Computed values

We ran vdW-DF-cx on Li$_{2}$RbSbBr$_{6}$ (R$\bar{3}$, #148) and found that its lowest optical-branch frequency at the BZ center (negative for an imaginary mode) is 43.66 cm⁻¹.
When the zirconium titanium silicide Zr$_{3}$TiSi$_{4}$ (Pm, monoclinic) is calculated with r2SCAN-L, the volume per atom is 17.0 A^3/atom.
We ran DFT-PBEsol on La4Te2Se2H3F (Cm) and found that its ε(0) is 14.5.
We ran DFT-PBEsol on the tantalum tungsten molybdenum carbide TaWMo$_{2}$C$_{4}$ (Pmm2, orthorhombic) and found that its lowest optical-branch frequency at the BZ center (negative for an imaginary mode) is 165.8 cm⁻¹, its electron-phonon coupling strength λ is 0.349 and its electronic mean free path at T = 300 K is 8.007 nm.
When CaLa2Ru (P4/mmm) is calculated with optB88-vdW, the average DOS within approximately ±0.2 eV of the Fermi level is 1.194 states/eV per atom.
When HfTiTe4 (I-4m2) is calculated with MACE-MPA-0 (machine-learned potential), the volume per atom is 29.4 A^3/atom.
We ran DFT-PBEsol on RbAgTl$_{2}$BrCl$_{3}$ (Pm, monoclinic) (remark: without LO-TO splitting) and found that its ω$_{max}$(Γ) is 205 cm⁻¹.
We ran rVV10 on Zn$_{2}$SiGeSe$_{6}$ (R3, rhombohedral) (under uniaxial strain of +1.5% in the [0001] direction) and found that its lowest optical-branch frequency at the BZ center (negative for an imaginary mode) is 58.71 cm⁻¹.
When Hg$_{4}$SeTe$_{3}$ (I-42m, tetragonal) is calculated with r2SCAN+D3(BJ)-ATM, the formation enthalpy is -0.19 eV/atom.
As measured, ZnAl2O4 (Fd-3m) has a density of 4.62 g/cm³ (gahnite, 298 K, specific gravity) and a = 8.085 Å (gahnite, spinel, 299 K, X-ray diffraction). We ran DFT-r2SCAN on ZnAl2O4 spinel (Fd-3m) and found that its density is 4.619 g cm⁻³, its mean nearest-neighbor separation is 1.917 angstrom, its lattice parameter a is 8.079 angstrom and its average nearest-neighbor distance around Al (CN = 6) is 1.912 angstrom.
We ran DFT-r2SCAN on Lu$_{2}$SSeH$_{2}$ (P-3m1, trigonal) and found that its density is 8.639 g cm⁻³, its mean nearest-neighbor separation is 2.367 angstrom, its lattice parameter a is 3.692 angstrom, its lattice parameter c is 7.540 angstrom and its average distance from the Lu site to its 3 nearest neighbors is 2.132 angstrom.
When ZrNi2P2 (I4/mmm) is calculated with PBEsol+DMFT, the largest paramagnetic-state d-shell local moment at long times is 0.021 Bohr magnetons, the maximum equal-time d-shell moment is 0.952 Bohr magnetons and the m*/m$_{band}$ is 1.075.
When Cs2KCo3Se6 (C2/m) is calculated with DFT-r2SCAN (remark: doubtful), the directionally averaged hole effective mass (harmonic mean) is 2.698 m_e.
When CaSnSi₂O₇ (C2, No. 5) is calculated with DFT-r2SCAN, the volume per atom is 12.0 A^3/atom.
When Sr$_{2}$NF (R-3m, rhombohedral) is calculated with PET-MAD-S 1.6 (machine-learned potential), the lowest optical-branch frequency at the BZ center (negative for an imaginary mode) is 109.0 cm⁻¹, the mean κ$_{lat}$ (T = 300 K) is 3.042 W/(m K), the in-plane (⊥ c) lattice thermal conductivity at 300 K is 3.768 W/(m K), the phonon thermal conductivity along the c-axis at 300 K is 1.589 W/(m K) and the mean phonon thermal conductivity κ$_{ph}$ at 300 K, excluding phonon-isotope scattering is 3.046 W/(m K).
When D019 MoRh$_{3}$ (P6$_{3}$/mmc, hexagonal) is calculated with DFT (LDA), the formation enthalpy is -0.29 eV/atom.
We ran MACE-MPA-0 (machine-learned potential) on the silver iron vanadium sulfide Ag$_{2}$FeVS$_{4}$ (Amm2, orthorhombic) (remark: not the ground state; doubtful) and found that its formation enthalpy is -0.35 eV/atom.
We ran DFT-HSE06 on the lanthanum copper sulfide LaCuS$_{2}$ (P3m1, trigonal) and found that its calculated direct band gap is 2.914 eV.
When Mg$_{4}$InGaP$_{2}$N$_{8}$ (Pm, monoclinic) is calculated with DFT-PBEsol, the ε(0) is 9.5.
When L12 FeCu$_{3}$ is calculated with HSE12 (remark: not the ground state), the calculated band-gap energy is 0.00 eV.
When the cesium silver hydride Cs$_{2}$Ag$_{3}$H$_{5}$ (C2/m, monoclinic) is calculated with DFT-HSE06, the calculated band-gap energy is 2.02 eV.
When Be4SO3 (Amm2) is calculated with DFT-PBEsol, the volume per atom is 8.8 A^3/atom.
When RbInI2 (C2/c) is calculated with DFT (LDA) (remark: doubtful), the volume per atom is 41.7 A^3/atom.
When the silver cobalt phosphide AgCoP (F-43m, cubic) (lattice parameters set to RhCoP values) is calculated with r2SCAN+rVV10, the calculated band-gap energy is 0.00 eV.
We ran DFT-HSE06 on CsPSSe2 (Immm) and found that its volume per atom is 35.9 A^3/atom.
We ran DFT-r2SCAN on Na$_{2}$Be$_{2}$SbAs (P-3m1, trigonal) (SL with (m, n) = (2, 2)) and found that its calculated band-gap energy is 0.96 eV.
When intermetallic NbW$_{2}$Mo$_{9}$ (Immm, orthorhombic) (+1.5% isotropic strain within the (010) plane) is calculated with r2SCAN+SOC (remark: doubtful), the elastic strain energy is 9.769 meV per atom.
We ran DFT-HSE06 on intermetallic InSn (P4/mmm, tetragonal) (under uniaxial strain of +1% in the [100] direction) (remark: doubtful: the k-mesh, or the interpolation on it, may be too coarse) and found that its elastic strain energy is 0.674 meV per atom and its uniaxial stress (tension positive) is 0.799 GPa.
We ran DFT-r2SCAN on CaSnTi2O6 (Amm2) and found that its compression modulus is 95 GPa.
When Zr2Ru3In (P4/mmm) is calculated with DFT (LDA) (remark: doubtful: it includes the strain energy of another functional's geometry), the formation enthalpy is -0.45 eV/atom.
We ran DD-RSH-CAM on the indium aluminum sulfide InAlS$_{3}$ (C2/m, monoclinic) and found that its calculated band-gap energy is 2.84 eV.
We ran DFT (LDA) on AgNCO (Cmcm, orthorhombic) (+1.6% isotropic strain within the (010) plane) (remark: doubtful: it relaxed to a cell whose proportions differ from the given one's by over 8%; without LO-TO splitting) and found that its ω$_{max}$(Γ) is 2159 cm⁻¹.